Simulation summary

[r²SCAN] YIrIn4Ga in #123: ε2^inter(0.5 eV) = 49, ε2^inter(0.75 eV) = 44, ε2^inter(1 eV) = 33, ε2^inter(1.25 eV) = 27, ε2^inter(1.5 eV) = 25, ε2^inter(2 eV) = 24